First-principles data

Compound	Case	Method	Remark	Reaction energy per molecule (from the uncoated surface and the gas, negative if favourable) [eV]	Reaction energy per area (from the uncoated surface and the gas, negative if favourable) [eV/nm²]
adsorbate-free wurtzite-structure ZnO(10-10)	ordered monolayer of the alcohol C10H5F17O (R-OH → RO* + H*, R = 1H,1H,2H,2H-perfluorodecyl, H* on a surface anion), 2-molecule cell, 2.39 molecules/nm²	rev-vdW-DF2	not checked against measurements; protons moved, so the layer isn't quite the equation's product	-1.96	-4.7